We ran MACE-MPA-0 (machine-learned potential) on orthorhombic TiTaO4 (Cmc2_1) (at 5 GPa) and found that its atomic volume is 11.5 A^3/atom.